First-principles data

GeSi3 (space group No. 115)
functional: r²SCAN
mean static permittivity: 12.3
mean polar phonon: 33 meV
mean phonon: 37 meV

Mg2TeS (space group No. 122)
functional: r²SCAN
mean static permittivity: 7.1
mean polar phonon: 44 meV
mean phonon: 25 meV